Calculations on Pb2HoSI5 (space group P-3m1) with DFT (PBE) yield a volume of 44 A^3/atom.